{"compound": "GaB2As2Sb", "space_group": "P3m1", "method": "DFT-PBEsol", "remark": "without LO-TO splitting", "top zone-centre optical mode [cm^-1]": 651}
{"compound": "calcium silver copper silicide (CaAgCuSi2)", "space_group": "#119", "system": "at 3 GPa", "method": "DFT-HSE06", "remark": "without LO-TO splitting", "top zone-centre optical mode [cm^-1]": 464}
{"compound": "intermetallic MgHfZnGa", "space_group": "#47", "system": "+2.25% biaxial strain in the (010) plane", "method": "DFT-HSE06", "remark": "without LO-TO splitting", "top zone-centre optical mode [cm^-1]": 285}
{"compound": "AlPN2", "space_group": "#115", "method": "PET-OMat-S (machine-learned potential)", "remark": "without LO-TO splitting", "top zone-centre optical mode [cm^-1]": 586}